Calculated properties

Calculations on the reaction Rh(cyclo[CH2CH2CHCHCH2CHCHCH])(EtCp)* → Rh(EtCp)* + cyclo[CH2CH2CHCHCH2CHCHCH]* on Rh(211) with rev-vdW-DF2 (remark: close to its periodic image, so may depend on the cell's size; the barrier may be far too high, as the path may not begin at the reactant's lowest pose) yield a Rh-C distance in the transition state (breaking bond) of 3.12 Å, a magnitude of the transition state's imaginary frequency (rigid slab) of 43 cm-1, a net Bader charge on the adsorbate in the transition state of -0.31 e and a zero-point correction to the forward barrier of -0.02 eV.
With rev-vdW-DF2, we obtain for the reaction Rh(Me-amd)(CO)2* → Rh(Me-amd)(CO)* + CO* on Si-terminated MnP-type RhSi(011) (axes b < a < c) (Me-amd: N,N'-dimethylacetamidinate) (remark: the saddle has no imaginary mode on a rigid slab) a Rh-C distance in the transition state (breaking bond) of 2.36 Å, a net Bader charge on the adsorbate in the transition state of -1.20 e and a zero-point correction to the forward barrier of -0.03 eV.